compound & space group & case & method & remark & result \\
\hline
CuAu-I ordered InGaAs$_{2}$ & - & selenium–vacancy pair moving on the arsenic sublattice, an ordered alloy, path: the lowest for long-range travel within one plane, charge +2 & DFT-r2SCAN & the pair may not be bound; a rival form or path lies close; not checked against measurements & migration volume (positive if pressure raises the barrier) 9.8 Å³; biaxial strain sensitivity of the activation energy for migration, (001) plane, tension positive -145 meV/%; minimum strain derivative of the migration barrier over orientations, for tensile strain under uniaxial stress along [100] of the tetragonal cell -101 meV/%; maximum strain derivative of the migration barrier over orientations, for tensile strain under uniaxial stress along [100] of the tetragonal cell -42 meV/% \\
GaAs & - & Mn$_{i}$ migration, path: the lowest for long-range travel, charge +1 & DFT-HSE06 & a rival form or path lies close; the same calculation in r2SCAN missed its lab check & migration volume (positive if pressure raises the barrier) 2.2 Å³; minimum ∂E$_{m}$/∂ε$_{biax}$ over orientations, (001) plane, tensile strain positive -16 meV/%; rate of change of the diffusion barrier with equibiaxial tensile strain in the (001) plane, highest value over orientations -2 meV/%; smallest signed change in migration barrier per unit tensile strain over all orientations, uniaxial stress along [110] -28 meV/%; maximum strain derivative of the migration barrier over orientations, uniaxial stress along [110] (tensile strain positive) 27 meV/% \\
theta-Al2O3 & C2/m & Au migration by the interstitial mechanism, path: the lowest for long-range travel along one line, charge +1 & DFT-r2SCAN & a rival form or path lies close; not checked against measurements & migration volume (positive if pressure raises the barrier) 1.1 Å³; biaxial strain sensitivity of the activation energy for migration, (001) plane, tension positive -11 meV/%; strain sensitivity of the diffusion (migration) barrier, ∂E$_{m}$/∂ε, uniaxial stress along [100], tension positive 34 meV/% \\
bcc Ta & - & germanium–vacancy pair moving on the tantalum sublattice, path: the lowest for long-range travel & RPBE & the same calculation in PBEsol missed its lab check & migration volume (positive if pressure raises the barrier) 0.6 Å³; minimum ∂E$_{m}$/∂ε$_{biax}$ over orientations, (110) plane, tensile strain positive -46 meV/%; rate of change of the diffusion barrier with equibiaxial tensile strain in the (110) plane, highest value over orientations 42 meV/%; smallest signed change in migration barrier per unit tensile strain over all orientations, uniaxial stress along [100] -6 meV/%; maximum strain derivative of the migration barrier over orientations, uniaxial stress along [100] (tensile strain positive) 6 meV/% \\
zincblende BN & - & As$_{i}$ migration, path: the lowest for long-range travel, charge -1 & DFT-PBEsol & a rival form or path lies close; not checked against measurements & migration volume (positive if pressure raises the barrier) 0.1 Å³; minimum ∂E$_{m}$/∂ε$_{biax}$ over orientations, (001) plane, tensile strain positive -224 meV/%; rate of change of the diffusion barrier with equibiaxial tensile strain in the (001) plane, highest value over orientations 277 meV/%; smallest signed change in migration barrier per unit tensile strain over all orientations, uniaxial stress along [110] -162 meV/%; maximum strain derivative of the migration barrier over orientations, uniaxial stress along [110] (tensile strain positive) 195 meV/% \\
zircon-type HfSiO$_{4}$ & - & Au$_{i}$ migration, path: the lowest for long-range travel along one line, charge -1 & DFT-PBEsol & a rival form or path lies close; not checked against measurements & migration volume (positive if pressure raises the barrier) 0.0 Å³; biaxial strain sensitivity of the activation energy for migration, (001) plane, tension positive -27 meV/%; smallest signed change in migration barrier per unit tensile strain over all orientations, uniaxial stress along [100] -24 meV/%; maximum strain derivative of the migration barrier over orientations, uniaxial stress along [100] (tensile strain positive) -1 meV/% \\
cubic Y2O3 & Ia-3 & Ca migration by the vacancy mechanism, path: the lowest for long-range travel, on Y's site, paired with a vacancy of Y, charge -4 & DFT-r2SCAN & the pair may not be bound; a rival form or path lies close; not checked against measurements & migration volume (positive if pressure raises the barrier) -1.4 Å³; minimum ∂E$_{m}$/∂ε$_{biax}$ over orientations, (001) plane, tensile strain positive -51 meV/%; rate of change of the diffusion barrier with equibiaxial tensile strain in the (001) plane, highest value over orientations 109 meV/%; smallest signed change in migration barrier per unit tensile strain over all orientations, uniaxial stress along [110] -60 meV/%; maximum strain derivative of the migration barrier over orientations, uniaxial stress along [110] (tensile strain positive) 98 meV/% \\
α-quartz GeO$_{2}$ & P3$_{1}$21, #152 & Sn$_{i}$ migration, path: the lowest for long-range travel along one line, charge +4 & DFT-HSE06 & depends on the cell's size; a rival form or path lies close; not checked against measurements & migration volume (positive if pressure raises the barrier) 12.4 Å³; biaxial strain sensitivity of the activation energy for migration, (001) plane, tension positive -41 meV/%; smallest signed change in migration barrier per unit tensile strain over all orientations, uniaxial stress along [100] -37 meV/%; maximum strain derivative of the migration barrier over orientations, uniaxial stress along [100] (tensile strain positive) 14 meV/% \\
Au & Fm-3m & Mg migration by the vacancy mechanism, path: the lowest for long-range travel, on Au's site, paired with a vacancy of Au & DFT-PBEsol & a rival form or path lies close; this method missed its lab check & migration volume (positive if pressure raises the barrier) 3.3 Å³; minimum ∂E$_{m}$/∂ε$_{biax}$ over orientations, (111) plane, tensile strain positive -28 meV/%; rate of change of the diffusion barrier with equibiaxial tensile strain in the (111) plane, highest value over orientations -17 meV/%; smallest signed change in migration barrier per unit tensile strain over all orientations, uniaxial stress along [100] -59 meV/%; maximum strain derivative of the migration barrier over orientations, uniaxial stress along [100] (tensile strain positive) 29 meV/% \\
hexagonal La$_{2}$O$_{3}$ & - & beryllium–vacancy pair moving on the lanthanum sublattice, path: the lowest for long-range travel within one plane, charge -4 & DFT-PBEsol & the pair may not be bound; a rival form or path lies close; not checked against measurements & migration volume (positive if pressure raises the barrier) 13.5 Å³; biaxial strain sensitivity of the activation energy for migration, (001) plane, tension positive -132 meV/%; smallest signed change in migration barrier per unit tensile strain over all orientations, uniaxial stress along [100] -140 meV/%; maximum strain derivative of the migration barrier over orientations, uniaxial stress along [100] (tensile strain positive) 124 meV/% \\
rhombohedral LaAlO3 & R-3c & As migration by the interstitial mechanism, path: the lowest for long-range travel, charge +3 & DFT-r2SCAN & rough, as the host's stress is far from linear; an unconfirmed saddle; not checked against measurements & migration volume (positive if pressure raises the barrier) -0.3 Å³; biaxial strain sensitivity of the activation energy for migration, (001) plane, tension positive 6 meV/%; smallest signed change in migration barrier per unit tensile strain over all orientations, uniaxial stress along [100] -72 meV/%; maximum strain derivative of the migration barrier over orientations, uniaxial stress along [100] (tensile strain positive) 138 meV/% \\